First-principles data

formula & space group & method & result \\
\hline
Rh5CuZn4 & P4/mmm & r²SCAN & shortest Rh–Cu bond length 2.56 Å; shortest Rh–Zn bond length 2.58 Å \\
Mg16AgAl12 & R3m & r²SCAN & nearest-neighbour spacing d(Al–Al) 2.67 Å; shortest Mg–Ag bond length 2.79 Å; shortest Mg–Al bond length 2.85 Å; nearest-neighbour spacing d(Mg–Mg) 3.00 Å \\
KBiHgBr6 & P312 & r2SCAN+rVV10 & shortest Hg–Br bond length 2.82 Å; shortest Bi–Br bond length 2.87 Å; shortest K–Br bond length 3.23 Å \\
La2Y3Ge4 & P21/c & r²SCAN & nearest-neighbour spacing d(Ge–Ge) 2.81 Å; shortest Y–Ge bond length 2.89 Å; shortest La–Ge bond length 3.09 Å \\
tetragonal double perovskite Ba2YTaO6 & - & r²SCAN & shortest Ta–O bond length 2.00 Å; shortest Y–O bond length 2.24 Å; shortest Ba–O bond length 2.85 Å \\
Y4Ti2Nb2O15 & Imm2 & r²SCAN & shortest Nb–O bond length 1.94 Å; shortest Ti–O bond length 1.98 Å; shortest Y–O bond length 2.15 Å \\
YScCuZn & F-43m & r²SCAN & shortest Sc–Cu bond length 2.95 Å; shortest Sc–Zn bond length 2.95 Å; shortest Y–Cu bond length 2.95 Å \\
C4H16N10O6Se & P-1 & r2SCAN+rVV10 & shortest H–O bond length 0.98 Å; shortest H–N bond length 1.01 Å; shortest C–N bond length 1.31 Å; shortest O–Se bond length 1.64 Å \\
C18H13Cl2NO2 & P-1 & r2SCAN+rVV10 & shortest C–H bond length 1.08 Å; shortest C–O bond length 1.21 Å; shortest C–N bond length 1.30 Å; nearest-neighbour spacing d(C–C) 1.37 Å; shortest C–Cl bond length 1.74 Å \\
Rb2CdH4 & Pnma & r²SCAN & shortest Cd–H bond length 1.82 Å; shortest Rb–H bond length 2.89 Å \\
La2Au3Ga2 & Cmcm & r²SCAN & shortest Au–Ga bond length 2.65 Å; shortest La–Au bond length 3.11 Å; shortest La–Ga bond length 3.19 Å \\
Cs2KRhH6 & Fm-3m & r²SCAN & shortest Rh–H bond length 1.68 Å; shortest K–H bond length 2.74 Å; shortest Cs–H bond length 3.17 Å \\